DFT results

Compound & Space group & Case & Functional & Remark & Isotropic ¹⁷⁷Hf hyperfine coupling a [MHz] & Axial ¹⁷⁷Hf hyperfine coupling b (A∥ = a + 2b) [MHz] \\
\hline
monoclinic HfO2 & P21/c & C on O's site next to N on O's site, charge +2, spin 1/2, on the O site with 3 Hf at a mean 2.08 Å and the O site with 3 Hf at a mean 2.08 Å, about C1 symmetry, nucleus: Hf with 6 O at 2.03 to 2.25 Å and 1 C at 2.38 Å, 2.38 Å from the atom with the most spin & PBEsol on HSE06 geometries & hardly checked against measurements for such a metal; the orbital term is left out, and may be large; the isotropic part lacks core polarization & 41.7 & 4.88 \\
HfZrO4 & Pc & Cu on Hf's site, polar orthorhombic phase, Hf and Zr in alternate (001) planes, charge -2, spin 1/2, about C1 symmetry, nucleus: Hf with 7 O at 2.04 to 2.30 Å, 3.65 Å from the atom with the most spin & HSE06 & hardly checked against measurements for such a metal; the isotropic part lacks core polarization & 2.29 & 0.44 \\